Simulation summary

Calculations on a Si vacancy with added 2 H near the interface of nitrided SiO2 on 4H-SiC(11-20) (d = 2.2 Å into 4H-SiC from interface 1) with TASK (remark: one site in one model; one charge is only metastable; the passivant doesn't stay bonded at the defect; the defect moves or rebonds away from this site; includes a wider rearrangement of the stack; its rebonding leaves an atom further out short of a bond; its depth differs with its charge; the same calculation in HSE06 missed its lab check) yield a Fermi level above the 4H-SiC VBM at which charge states +4 and +2 have equal formation energy of -0.79 eV and a Fermi level above the 4H-SiC VBM at which charge states +3 and +2 have equal formation energy of -1.96 eV.